CuIn2PS2 (space group I-4m2)
functional: r²SCAN
formation energy from the elements: -0.54 eV atom⁻¹

calcium lanthanum germanide (Ca3LaGe2) (space group Pmc21)
functional: GGA-PBEsol
formation energy from the elements: -0.61 eV atom⁻¹

calcium hexafluorotitanate (space group Fm-3m)
functional: r²SCAN
formation energy from the elements: -3.93 eV atom⁻¹

Na2ZnGeO4 (space group Pc)
functional: HSE06
formation energy from the elements: -1.79 eV atom⁻¹

Pd2AsSe (space group P21/c)
functional: r²SCAN
formation energy from the elements: -0.33 eV atom⁻¹

magnesium hafnate (space group R-3)
functional: HSE06
formation energy from the elements: -3.25 eV atom⁻¹

SrInBi (space group Pnma)
functional: r2SCAN+rVV10
formation energy from the elements: -0.72 eV atom⁻¹

ZnIn intermetallic (space group Cmcm)
functional: r²SCAN
formation energy from the elements: 0.04 eV atom⁻¹

2H-tin disulfide
functional: HSE06+D3
formation energy from the elements: -0.52 eV atom⁻¹
observed: formation enthalpy = -167 kJ/mol (298 K)

GaPSe2S2 (space group C2)
functional: HSEsol
formation energy from the elements: -0.43 eV atom⁻¹

LiPbInO4 (space group Imma)
functional: HSE06
formation energy from the elements: -1.35 eV atom⁻¹

Ca2NiTeO6 (space group P21/c)
functional: r2SCAN+U
formation energy from the elements: -2.24 eV atom⁻¹

Hf3AlO (space group Cmcm)
functional: r²SCAN
formation energy from the elements: -1.33 eV atom⁻¹

SnGe3 (space group P-4m2)
functional: r²SCAN
formation energy from the elements: 0.05 eV atom⁻¹

scandium indium nitride (Sc4InN3) (space group P63/mmc)
functional: r²SCAN
formation energy from the elements: -1.78 eV atom⁻¹

ordered In0.5Al0.5N (space group Pmc21)
functional: r²SCAN
formation energy from the elements: -0.83 eV atom⁻¹

Y2AuSn intermetallic (space group Amm2)
functional: r2SCAN+rVV10
formation energy from the elements: -0.92 eV atom⁻¹

tantalum molybdenum selenide (Ta3MoSe8) (space group Pm)
functional: optB86b-vdW
formation energy from the elements: -0.78 eV atom⁻¹

ordered Zr0.75Ti0.25N (space group Pm-3m)
functional: r²SCAN
formation energy from the elements: -1.89 eV atom⁻¹

CdAlSbTe (space group R3m)
functional: HSE06
formation energy from the elements: -0.41 eV atom⁻¹

CdSb2F8 (space group C2/c)
functional: optB86b-vdW
formation energy from the elements: -2.34 eV atom⁻¹

manganese cobalt silicide (Mn2Co3Si) (space group P63/mmc)
functional: r²SCAN
formation energy from the elements: -0.27 eV atom⁻¹

CdInAsS (space group R3m)
functional: r2SCANh
formation energy from the elements: -0.61 eV atom⁻¹

Ni7Ga (space group Fm-3m)
functional: r²SCAN
formation energy from the elements: -0.12 eV atom⁻¹

NbSe5 (space group Cmcm)
functional: rev-vdW-DF2
formation energy from the elements: -0.42 eV atom⁻¹

Hg2P3Cl (space group C2/c)
functional: r2SCAN+rVV10
formation energy from the elements: -0.31 eV atom⁻¹

zirconium aluminum nitride (Zr3Al3N) (space group Fd-3m)
functional: r²SCAN
formation energy from the elements: -0.94 eV atom⁻¹

ordered Ta0.25Nb0.75C (space group Cmmm)
functional: r²SCAN
formation energy from the elements: -0.65 eV atom⁻¹

strontium niobium oxide (Sr3Nb6O11) (space group P-3m1)
functional: r2SCAN+rVV10
formation energy from the elements: -2.70 eV atom⁻¹

hafnium titanium nitride (HfTi2N) (space group Cmmm)
functional: r²SCAN
formation energy from the elements: -1.13 eV atom⁻¹

Ag2HgGeTe4 (space group I-4)
functional: r²SCAN
formation energy from the elements: -0.13 eV atom⁻¹

zincblende cadmium telluride
functional: r2SCAN+rVV10
formation energy from the elements: -0.52 eV atom⁻¹
observed: formation enthalpy = -22.1 kcal/mol (zincblende)